| compound | space group | functional | ΔE_mix vs. F-43m SiC and F-43m GeC [meV per atom] |
|---|---|---|---|
| cubic C4Ge3Si | P-43m | GFN1-xTB (tight binding) | -57.53 |
| tetragonal C2GeSi | P-4m2 | DFT-LDA | 6.133 |